DFT results

Calculations on an ultrathin sheet of Na2ReIBr5 with DFT (PBE) yield a largest spin moment on one atom of 2.332 μB.
With DFT (r2SCAN), we obtain for the (110) facet of NbVO4 (I4_1md, no. 109) (thickness t = 4.7 Å) a largest spin moment on one atom of 1.379 μB.
With mBJ, we obtain for Al substituting for Pb in PbSi2N4 (I-42d) (1 in 4) a largest spin moment on one atom of 0.084 μB.
Calculations on a neutral Ga vacancy (site 1 of 2) in defect chalcopyrite CdGa2Se4 (I-4) (35-atom cell) with BLYP yield a largest spin moment on one atom of 0.277 μB.
With DFT (PBE), we obtain for LiVF4 (I4_1/a, no. 88) a largest spin moment on one atom of 2.093 μB.
Calculations on the (11-20) surface of CdMnTe2 (P3m1) (9.0 Å film) with PBE+U (remark: not the ground state) yield a largest spin moment on one atom of 4.494 μB.
With hybrid DFT (HSE06), we obtain for K6MnCl8 (Fm-3m) a largest spin moment on one atom of 4.511 μB.
With DFT (PBE), we obtain for neutral hydrogen at an interstitial site (H_i) in matlockite-type BaFCl (P4/nmm, no. 129) (simulation box of 24 atoms) (remark: doubtful) a largest spin moment on one atom of 0.658 μB.